DFT results

compound & symmetry & method & bulk modulus K [GPa] \\
\hline
GaInSc$_{6}$N$_{8}$ & R3m & PET-OMat-S+D3(BJ) (machine-learned potential) & 200 \\
GaAl$_{3}$InPAs$_{4}$ & Cm & PET-OMAD-S (machine-learned potential) & 66 \\
Pt$_{2}$YBa & P4/mmm & GGA-PBEsol & 76 \\
NbAg$_{3}$S$_{2}$Se$_{2}$ & Cmm2 & PET-OMat-S (machine-learned potential) & 23 \\
CaRbH$_{2}$F & P4/mmm & GGA-PBEsol & 32 \\
LiCsSeO$_{4}$ & F$\bar{4}$3m & AM05 & 32 \\
Pt8Pd2ZnHg & I4/mmm & MACE-MPA-0 (machine-learned potential) & 203 \\
Pt$_{2}$YLa & Amm2 & SevenNet-0 (machine-learned potential) & 93 \\